Computed values

| compound | symmetry | case | method | result |
|---|---|---|---|---|
| γ-bismuth stannate | - | +2% uniaxial strain along [110], other dimensions held | DFT-PBEsol | median energy of the optical transitions 5.769 eV; energy relative to the unstrained cell 3.922 meV/atom; uniaxial stress, positive in tension 4.997 GPa |
| GaVO4 | P2/c | - | DFT-r2SCAN | median energy of the optical transitions 4.699 eV |